When a B atom (bonded to 3 Cl, and to N of the surface) of intact adsorbed BCl3 on uncovered, distorted (100) face of TaN in its cubic phase (surface coverage 0.65 nm⁻²) is calculated with r2SCAN+rVV10 (remark: the thin slab distorts; the surface is metastable, as it has a lower form; a bond of the surface opens), the shortest B–Cl bond length is 1.81 Å, the longest B-Cl bond distance is 1.96 Å, the adsorbate–surface B–N bond length is 1.48 Å and the perpendicular height above the outermost heavy atom of the adsorbate-free substrate is 1.7 Å.